DFT results

compound  symmetry  method  frequency of the strongest IR mode [1/cm]  highest infrared intensity among the vibrational modes [km/mol]  sum of infrared (IR) band intensities [km/mol]  highest longitudinal-optic (LO) polar mode frequency [1/cm]
BiInSe3  Cmc2_1, #36  r2SCAN+rVV10 and r2SCAN  140  298  1434  203
Ba6TeSe3S2  C2/m, #12  r2SCAN+rVV10 and r2SCAN  143  419  2945  216
Zn2TeSe  P3m1  r2SCAN+rVV10 and r2SCAN  194  240  608  239
LaMnSbO6  P312, #149  r2SCAN+U and HSE06  466  3144  7823  719
SrRh2(SeO3)4  P2/m, #10  DFT (r2SCAN)  630  3545  12202  829
TlHgCl3  Pnma  r2SCAN+rVV10 and r2SCAN  69  189  715  285
Li3AuO3  P4_2/mnm, #136  DFT (r2SCAN)  580  614  3370  686
MgZnSe2  Pnma  r2SCAN+rVV10 and r2SCAN  283  172  905  359
BaBiO2Cl  Cmcm, #63  DFT (r2SCAN)  303  1260  2750  583
Ca2LaAgF8  I4/mmm, #139  DFT (r2SCAN)  243  1637  3227  442
C6H12FeN8O8  P-1, #2  r2SCAN+rVV10 and r2SCAN  2952  5591  23937  3645
kyanite-type Al2GeO5  P-1, #2  DFT (r2SCAN)  466  727  6012  936
DyBi2O4Cl  P4/mmm, #123  DFT (r2SCAN)  277  4155  6778  551
Ag4HgGe2S7  Cc  DFT (r2SCAN)  229  381  3603  422
LiCaPO4  P31c, #159  DFT (r2SCAN)  981  778  4135  1143
NaAlI4  Pnma, #62  r2SCAN+rVV10 and r2SCAN  314  228  855  367